First-principles data

* Fe2Pd6CuAg (space group Cm): PBEsol (remark: doubtful: the cell and its end members may not have kept one structure) energy of mixing ΔE_mix (reference states: FePd3Cu and FePd3Ag, both in space group C2/m) 14.95 meV/atom